Computed values

MgIrF6 (space group R-3, No. 148) was studied in DFT-r2SCAN, where its mean Bader basin volume (Mg) equals 4.5 Å³, its mean Bader basin volume (Ir) equals 12.0 Å³ and its mean Bader basin volume (F) equals 13.9 Å³.
Zr2CoH5 (space group P4/ncc, No. 130) was studied in DFT-r2SCAN, where its colour CIELAB (L*) equals 76, its colour CIELAB (a*) equals -4, its colour CIELAB (b*) equals 5 and its colour CIELAB (C*) equals 6.
Within r²SCAN+rVV10, NaTbIn2Cl6 (space group P2_1/c, No. 14) (remark: 4f levels left out) is found to have an energy above hull of 21 meV/atom and a density of 3.71 g/cm³.
Within r²SCAN+rVV10, CuSb2Xe4F20 (space group I-4) is found to have an electron density of states mass of 15 m_e, an effective density of conduction states at 300 K of 1.5e+21 per cm³, a distance to the next conduction band of its spin of 0.79 eV, a distance to the conduction bottom of the other spin of 0.78 eV, a hole mass of 47 m_e and a hole density of states mass of 10 m_e.
AgMn6(P3O10)(P2O7)2 (space group P2_1/m, No. 11) was studied in r²SCAN+U, where its electrons per atom (filled shells, O 2p) equals 5.1 and its band centre from the valence band top (filled shells, O 2p) equals -4.55 eV.
CaMnGe3 (space group P63/mmc) was studied in DFT-r2SCAN, where its mean Bader charge (Ca) equals 1.38 e, its mean Bader charge (Mn) equals 0.48 e and its mean Bader charge (Ge) equals -0.62 e.
MgHfZr2N4 (space group P2/m, No. 10) was studied in DFT-r2SCAN, where its elastic constant (C11) equals 452 GPa, its elastic constant (C12) equals 116 GPa, its elastic constant (C13) equals 139 GPa, its elastic constant (C22) equals 478 GPa, its elastic constant (C23) equals 123 GPa and its elastic constant (C33) equals 439 GPa.
Within DFT-r2SCAN, ErMoO4F (space group P2_1/c, No. 14) is found to have an electrons per atom (filled shells, F 2p) of 5.6 and a band centre from the valence band top (filled shells, F 2p) of -2.49 eV.